DFT results

crystal & theory & remark & result \\
\hline
ZrB$_2$/GaN junction with (0001) orientation on both sides & r2SCAN & the cell has a built-in field; an idealized interface; this method failed its lab check on Si and Ge & barrier height for electrons (Φ$_B$,n) 1.13 eV; valence-band Schottky barrier 1.22 eV \\
R-3m MgCN2(01-12) on I23 Bi12GeO20(100) & r2SCAN+rVV10 & - & closest atomic contact across the interface 2.02 Å \\